Calculations on a (110) slab of Fe₂Co₃Pt₅ (P4/mmm, tetragonal) (film 7.6 angstroms in thickness) with PBEsol yield a work function Φ of 5.16 eV.